Simulation summary

PBEsol predicts that Si: silicon with 1 B and 1 Sn added, and 3 Si removed, in charge state −1, structure bf854e has an energy difference ΔE with respect to the starting configuration of -0.30 eV.
PBEsol predicts that SiO2: α-quartz with 1 F and 2 H added, in charge state −1, structure 38e950 has an energy difference ΔE with respect to the starting configuration of -1.70 eV.